[GGA-PBEsol] Fe2As2TeSe in P-1, No. 2: formation energy = -0.38 eV/atom
[r2SCAN+D3(BJ)] Sn4PtS10 (tin platinum sulfide) in P-3m1, No. 164, neutral Pt-on-Sn antisite (Pt_Sn) (site 2 of 2), 45-atom simulation cell: mean outward shift of the defect site's first shell of neighbours = -0.171 Å, largest shift of a host atom = 0.171 Å
[LDA] NiNb2S6 in C2/m: density of states within about 0.2 eV of the Fermi level = 0.192 states/eV per atom
[vdW-DF3-opt2] Hf2ZrC3 (hafnium zirconium carbide) in I4/mmm, No. 139, (110)-oriented surface, thickness t = 6.9 Å (remark: doubtful: it includes the strain energy of another functional's geometry): surface energy = 2.08 J/m2